DFT results

[a search for other structures (r2SCAN, from learned potentials' guesses)] orthorhombic Cu7Se4 in Pnma: energy of the lowest-lying other polymorph found by crystal structure prediction with respect to the given structure = -3 meV atom⁻¹
[a search for other structures (PBEsol, from learned potentials' guesses)] rhombohedral Al4NaPt2 in R-3m: energy of the lowest-lying other polymorph found by crystal structure prediction with respect to the given structure = -58 meV atom⁻¹
[a search for other structures (r2SCAN, from learned potentials' guesses)] beta-Cu2Se: energy of the lowest-lying other polymorph found by crystal structure prediction with respect to the given structure = -90 meV atom⁻¹
[a search for other structures (r2SCAN, from learned potentials' guesses)] monoclinic Hf3N4 in C2/m: energy of the lowest-lying other polymorph found by crystal structure prediction with respect to the given structure = 1 meV atom⁻¹
[a search for other structures (r2SCAN, from learned potentials' guesses)] trigonal BiCNb2 in P-3m1: energy of the lowest-lying other polymorph found by crystal structure prediction with respect to the given structure = 37 meV atom⁻¹
[a search for other structures (r2SCAN, from learned potentials' guesses)] orthorhombic GaPt3Si5 in Imm2: energy of the lowest-lying other polymorph found by crystal structure prediction with respect to the given structure = 2 meV atom⁻¹
[a search for other structures (r2SCAN, from learned potentials' guesses)] rhombohedral AuCNb2 in R-3m: energy of the lowest-lying other polymorph found by crystal structure prediction with respect to the given structure = -47 meV atom⁻¹
[a search for other structures (r2SCAN, from learned potentials' guesses)] SrB2C2 in I4/mcm: energy of the lowest-lying other polymorph found by crystal structure prediction with respect to the given structure = 12 meV atom⁻¹